Calculated properties

Compound & Space group & Method & Remark & Formation energy [eV/atom] \\
\hline
PdAg & Fd-3m & revTPSS & doubtful: it includes the strain energy of another functional's geometry & -0.05 \\
Zr$_{3}$Ru$_{3}$Ir$_{3}$Al$_{2}$In & Imm2 & DFT-r2SCAN & - & -0.87 \\
Hf3Se2 & I4/mmm & RPA@r²SCAN & - & -1.01 \\
Pb3Sn2CdTe6 & C2/m & DFT-PBEsol & - & -0.32 \\